Simulation summary

| compound | case | functional | remark | initial-state Ga 1s binding-energy shift (relative to its element's mean in the defect-free film) [eV] | initial-state Ga 1s binding-energy shift (relative to the same atom without the defect) [eV] |
|---|---|---|---|---|---|
| amorphous InGaZnO4 | Ga atom (bonded to 4 O; 3.38 Å from the defect) at interstitial H (charge +1; as a hydroxyl; nearest metals Ga at 2.3 Å, Zn at 2.4 Å, Zn at 2.6 Å, In at 2.8 Å and In at 2.8 Å) | DFT-r2SCAN | not checked against measurements; a learned potential made the glass; includes a lasting rearrangement of the glass; without the cell's charged background, about 0.2 eV higher per unit of positive charge; with the core hole its sign may differ | 0.25 | -0.07 |
| amorphous form of Ga2O3 | Ga atom (bonded to 4 O; 3.39 Å from the defect) at an O vacancy holding two H (charge 0; as two H on metals; the missing O was bonded to 3 Ga; nearest metals Ga at 1.6 Å, Ga at 1.8 Å, Ga at 2.7 Å, Ga at 2.8 Å and Ga at 3.4 Å) | DFT-r2SCAN | not checked against measurements; a learned potential made the glass; with the core hole its sign may differ | 0.37 | 0.01 |
| amorphous In-Ga oxide (In:Ga = 1:5) | Ga atom (bonded to 5 O; 3.27 Å from the defect) at interstitial H (charge -1; as H on metal; nearest metals Ga at 1.6 Å, Ga at 2.6 Å, Ga at 3.1 Å, Ga at 3.2 Å and Ga at 3.3 Å) | DFT-r2SCAN | not checked against measurements; a learned potential made the glass; usually not the lowest form at this charge; without the cell's charged background, about 0.2 eV higher per unit of positive charge; with the core hole its sign may differ | -0.51 | 0.02 |
| a-InGaZnO (In:Ga:Zn = 1:3:2) | Ga atom (bonded to 4 O; 3.98 Å from the defect) at an O vacancy holding one H (charge -1; as H on metal; the missing O was bonded to 1 In and 2 Ga; nearest metals Ga at 1.5 Å, Ga at 1.7 Å, In at 2.7 Å, Zn at 3.1 Å and In at 3.5 Å) | DFT-r2SCAN | not checked against measurements; a learned potential made the glass; metals trap two of the electrons, and in HSE06 such forms are almost never as stable as charge +1; without the cell's charged background, about 0.2 eV higher per unit of positive charge; with the core hole its sign may differ | 0.14 | -0.19 |